## Ba-substituted Pbca Hf0.5Zr0.5O2 (antipolar orthorhombic), Ba/(all cations) = 3.12%, compensating O vacancy site fraction = 1.56%, +2% biaxial strain relative to the polar phase's (001) plane, lowest-energy orientation for this phase, one Zr16Hf15BaO63 SQS cell
DFT (r2SCAN) results
remark: not checked against measurements
relative energy with respect to the ferroelectric Pca2_1 film: -24.7 meV per formula unit

## vacancy-compensated Sc-doped HfO2 (monoclinic, P21/c) with 6.25% Sc on cation sites and 1.56% vacancies on O sites, -2% biaxial strain relative to the polar phase's (001) plane, lowest-energy orientation for this phase, one Hf30Sc2O63 SQS cell
DFT (r2SCAN) results
remark: not checked against measurements
relative energy with respect to the ferroelectric Pca2_1 film: -49.7 meV per formula unit

## vacancy-compensated La-doped Pca2₁ HfO2, La on 12.5% of cation sites and vacancies on 3.12% of O sites, -2% biaxial strain relative to the polar phase's (001) plane, lowest-energy orientation for this phase, one Hf28La4O62 SQS cell
DFT-PBEsol results
remark: not checked against measurements; the polar phase is strongly distorted
relative energy with respect to the ferroelectric Pca2_1 film: -20.1 meV per formula unit

## vacancy-compensated Lu-doped Pca2₁ HfO2, Lu on 6.25% of cation sites and vacancies on 1.56% of O sites, -2% biaxial strain relative to the polar phase's (111) plane, lowest-energy orientation for this phase, one Hf30Lu2O63 SQS cell
HSE06 on r²SCAN+rVV10 geometries results
remark: not checked against measurements
relative energy with respect to the ferroelectric Pca2_1 film: -0.9 meV per formula unit

## HfO2 with the monoclinic P21/c structure and dual cation substitution by La (6.25%) and Nb (6.25%), -2% biaxial strain relative to the polar phase's (001) plane, lowest-energy orientation for this phase, one Hf28La2Nb2O64 SQS cell
DFT (r2SCAN) results
remark: not checked against measurements
relative energy with respect to the ferroelectric Pca2_1 film: -30.2 meV per formula unit

## vacancy-compensated Gd-doped Pca2₁ HfO2, Gd on 6.25% of cation sites and vacancies on 1.56% of O sites, -2% biaxial strain relative to the polar phase's (111) plane, lowest-energy orientation for this phase, one Hf30Gd2O63 SQS cell
DFT (LDA) results
remark: not checked against measurements
relative energy with respect to the ferroelectric Pca2_1 film: -0.6 meV per formula unit

## Ga-substituted Pbca ZrO2 (antipolar orthorhombic), Ga/(all cations) = 6.25%, compensating O vacancy site fraction = 1.56%, 0% biaxial strain relative to the polar phase's (111) plane, lowest-energy orientation for this phase, one Zr30Ga2O63 SQS cell
HSE06 on r²SCAN+rVV10 geometries results
remark: not checked against measurements
relative energy with respect to the ferroelectric Pca2_1 film: 11.0 meV per formula unit

## undoped tetragonal ZrO2 (P42/nmc) with charge-uncompensated vacancies on 1.56% of O sites, pseudomorphic to the polar phase's (111) plane biaxially strained by 0%, adopting its own minimum-energy orientation, Zr32O63 cell
DFT-PBEsol results
remark: the same calculation in r2SCAN+rVV10 missed its lab check
relative energy with respect to the ferroelectric Pca2_1 film: 25.2 meV per formula unit

## vacancy-compensated La-doped ZrO2 (monoclinic, P21/c) with 12.5% La on cation sites and 3.12% vacancies on O sites, +2% biaxial strain relative to the polar phase's (001) plane, lowest-energy orientation for this phase, one Zr28La4O62 SQS cell
DFT-PBEsol results
remark: not checked against measurements; the polar phase is strongly distorted
relative energy with respect to the ferroelectric Pca2_1 film: -35.4 meV per formula unit

## t-phase HfO2 (P42/nmc) with 6.25% Y (cation-site basis) and 1.56% compensating O vacancies (O-site basis), +1% biaxial strain relative to the polar phase's (111) plane, lowest-energy orientation for this phase, one Hf30Y2O63 SQS cell
DFT (r2SCAN) results
remark: the same calculation in r2SCAN+rVV10 missed its lab check; the tetragonal cell is distorted, and is tetragonal only on average
relative energy with respect to the ferroelectric Pca2_1 film: 34.1 meV per formula unit

## vacancy-compensated Be-doped Pca2₁ Hf0.5Zr0.5O2, Be on 3.12% of cation sites and vacancies on 1.56% of O sites, +2% biaxial strain relative to the polar phase's (001) plane, lowest-energy orientation for this phase, one Zr16Hf15BeO63 SQS cell
HSE06 on r²SCAN+rVV10 geometries results
remark: not checked against measurements
relative energy with respect to the ferroelectric Pca2_1 film: -14.8 meV per formula unit

## t-phase Hf0.5Zr0.5O2 (P42/nmc) with 6.25% Er (cation-site basis) and 1.56% compensating O vacancies (O-site basis), +2% biaxial strain relative to the polar phase's (001) plane, lowest-energy orientation for this phase, one Hf15Zr15Er2O63 SQS cell
r²SCAN+rVV10 results
remark: this method missed its lab check; the tetragonal cell is distorted, and is tetragonal only on average
relative energy with respect to the ferroelectric Pca2_1 film: -14.7 meV per formula unit